Task: estimate the r2SCAN+D3(BJ)+SOC result for the (110) facet of Au₅In (P2/m, monoclinic) (5.7 Å slab) (remark: doubtful: the cells may differ in a second way, such as a distortion that only some of them made, so their differences needn't come from the stated change).
Answer: DOS within ~0.2 eV of EF 0.283 states/eV per atom

Task: estimate the r2SCAN+SOC result for the (110) facet of WFe₂Al (P4/mmm, tetragonal) (4.0 Å slab).
Answer: net magnetic moment μ 1.12 μB per atom

Q: What does PET-OMat-S (machine-learned potential) give for a neutral iron-site vacancy (site 6 of 6) in Fe₁₄ZnGe (Cmmm, orthorhombic) (32-atom supercell, referenced to the pure elements)?
A: The formation energy is 1.62 eV.

Q: What does r2SCAN meta-GGA give for SiGe (P4122)?
A: The lattice parameter along the a axis is 5.552 Å and the c-axis lattice parameter is 5.551 Å.

Q: What does SG4 give for the (110) facet of MgInBi (F4̄3m, cubic) (5.0 Å slab)?
A: The γ_surf is 0.55 J/m2.

Q: What does PET-OMat-S (machine-learned potential) give for a neutral Ba-on-Mg antisite in Ba3Mg2Zn (P4/mmm) (24-atom cell, from the pure elements)?
A: The formation energy is 0.50 eV.

Q: What does PBEsol+DMFT give for the (101̄0) facet of Co₃AuSn₂ (P3̄m1, trigonal) (3.7 Å slab)?
A: The highest long-lived on-site d-electron moment in the paramagnetic (PM) phase is 1.613 Bohr magnetons, the largest instantaneous d-shell magnetic moment is 1.869 Bohr magnetons and the quasiparticle mass renormalisation is 5.931.

Q: What does DFT (PBEsol) give for Se substituting for F in Cs2RbGaF6 (Fm-3m) (1 in 18)?
A: The M_tot per cell is 1 Bohr magnetons and the maximum local spin moment is 0.585 Bohr magnetons.

Task: estimate the HSE06 hybrid DFT result for the (11-20) surface of RbRuF6 (R-3m) (11.7 Å film).
Answer: γ_surf 0.07 J/m2

Task: estimate the r2SCAN+rVV10 result for a sheet of CdSn₂S₃ (Imm2, orthorhombic) (1-layer) (remark: doubtful: it relaxed to a cell whose proportions differ from the given one's by over 8%).
Answer: E_f -0.52 eV/atom

Q: What does MACE-MPA-0 (machine-learned potential) give for Cd₂Hg₃Te₅ (Imm2, orthorhombic) (remark: without LO-TO splitting)?
A: The highest phonon wavenumber at q = 0 (without LO–TO splitting) is 137 cm^-1.

Q: What does BEEF-vdW give for the (110) facet of full-Heusler ZrNi₂Sn (8.8 Å slab)?
A: The DOS within ~0.2 eV of EF is 0.801 states/eV per atom.